crystal	symmetry	expt.	theory	result
vanadyl arsenate	P4/n, no. 85	-	DFT-HSE06	calculated direct gap E<sub>g</sub>^dir 3.91 eV
TaCr<sub>3</sub>H<sub>8</sub>	Pm-3m, no. 221	-	DFT-r2SCAN	formation energy -0.04 eV per atom
scheelite-type CaZnF<sub>4</sub>	-	-	r²SCAN+rVV10	density 4.03 g/cm^3; E<sub>hull</sub> (compound itself excluded from the hull) 14 meV/atom; crystal binding energy relative to isolated atoms 4.68 eV per atom
Ca<sub>2</sub>SnSe<sub>4</sub>	Cmmm, no. 65	-	r²SCAN+rVV10	magnetic moment 0.00 Bohr magnetons per atom
Nb<sub>2</sub>SnB	P6<sub>3</sub>/mmc, no. 194	-	DFT-r2SCAN	density 7.98 g/cm^3; E<sub>hull</sub> (compound itself excluded from the hull) 29 meV/atom; crystal binding energy relative to isolated atoms 6.06 eV per atom; DOS at E<sub>F</sub> 0.51 per eV per atom
calcium hydride iodide	P4/nmm, no. 129	density 3.76 g/cm³ (PbFCl type)	rev-vdW-DF2	density 4.00 g/cm^3; E<sub>hull</sub> (compound itself excluded from the hull) -32 meV/atom
In<sub>2</sub>NbMoS<sub>4</sub>	Pmm2, no. 25	-	rev-vdW-DF2	density 5.49 g/cm^3; DOS at E<sub>F</sub> 0.14 per eV per atom
Zr<sub>2</sub>AuH<sub>2</sub>	I4/mmm, no. 139	-	DFT-r2SCAN	⟨ε<sub>2</sub>^inter⟩ (λ = 800–2500 nm) 19.9; ⟨σ<sub>abs</sub>⟩/V over the 700–1350 nm band for a small sphere in H₂O 8.9 μm² per μm³; ⟨σ<sub>abs</sub>⟩/V over the 400–700 nm band for a small sphere in H₂O 19.1 μm² per μm³
CaYbNi<sub>2</sub>H<sub>4</sub>	P4/mmm, no. 123	-	DFT-r2SCAN	density 6.71 g/cm^3; E<sub>hull</sub> (compound itself excluded from the hull) 84 meV/atom; crystal binding energy relative to isolated atoms 3.30 eV per atom; DOS at E<sub>F</sub> 0.56 per eV per atom
Ni<sub>3</sub>CdBiS<sub>2</sub>	R-3m, no. 166	-	DFT-r2SCAN	atomic volume 16.7 Å3/atom
HgBC<sub>4</sub>N<sub>4</sub>	R-3, no. 148	-	DFT-r2SCAN	static dielectric constant 2.7
RbSrPt<sub>2</sub>As<sub>2</sub>	P-3m1, no. 164	-	DFT-r2SCAN	atomic volume 25.9 Å3/atom